Simulation summary

SiO2 on Si(001) under 1.5% biaxial tension, Si atom (bonded to 3 O at 1.64 to 1.65 Å and 1 Si at 2.42 Å; 1.5 Å from the defect's centre; 1.3 Å into the amorphous SiO2 from the interface) at an O vacancy (charge 0; 2.6 Å into the amorphous SiO2 from the interface) in a stack
functional: PBEsol ΔSCF on HSE06 geometries
remark: atoms' shifts narrowly missed their lab check; one small model of the interface; the frozen core made Si's shifts 12% too large in test molecules
core-level Si 2p binding-energy shift (relative to the same atom without the defect): -0.60 eV
initial-state part of the Si 2p shift (relative to the same atom without the defect): -0.18 eV
final-state (screening) part of the Si 2p shift (relative to the same atom without the defect): -0.42 eV

diamond cubic Si [Fd-3m], Bi_Si–Ge_Si pair, charge +1, atom: Si with 3 Si at 2.34 Å and 1 Bi at 2.62 Å, 2.6 Å from the defect
functional: r2SCAN ΔSCF
remark: such values missed their lab check; one k-point can split like atoms by about 0.3 eV; the frozen core may make Si's shifts 10 to 20% too large
core-level Si 2p binding-energy shift (relative to the perfect crystal): 0.49 eV
initial-state part of the Si 2p shift (relative to the perfect crystal): 0.58 eV
final-state (screening) part of the Si 2p shift (relative to the perfect crystal): -0.09 eV

Si₄O₅N₂-covered Si(001), Si atom (bonded to 4 Si at 2.34 to 2.37 Å; 2.6 Å from the defect's centre; 7.5 Å into the Si from the interface) at interstitial H (charge -1; 7.9 Å into the Si from the interface) in a stack
functional: r2SCAN ΔSCF on HSE06 geometries
remark: atoms' shifts narrowly missed their lab check; one small model of the interface; the frozen core made Si's shifts 12% too large in test molecules
core-level Si 2p binding-energy shift (relative to the same atom without the defect): -0.60 eV

α-quartz SiO₂, N_O–Liᵢ pair, charge 0, atom: Si with 1 N at 1.63 Å, 3 O at 1.63 to 1.69 Å and 1 Li at 2.52 Å, 1.6 Å from the defect
functional: HSE06 ΔSCF on r2SCAN geometries
remark: such values missed their lab check; the frozen core may make Si's shifts 10 to 20% too large
core-level Si 2p binding-energy shift (relative to the perfect crystal): -1.12 eV